Compound	Space group	Case	Theory	Result
barium chromium tin sulfide BaCr2SnS5	P-1	-	r²SCAN	V/N 24.7 Å³/atom
magnesium manganese nitride MgMnN2	I-42d	(112)-oriented surface	r²SCAN	surface energy per unit area 1.31 J m-2